DFT results

When ordered Zr₀.₈Ti₀.₂Mg in P4/mmm is calculated with r2SCAN, the calculated band gap is 0.00 eV.
We ran LDA on the barium yttrium zirconium oxide Ba₂YZrO₆ in C2/m (under an applied pressure of 20 GPa) and found that its calculated band gap is 0.00 eV.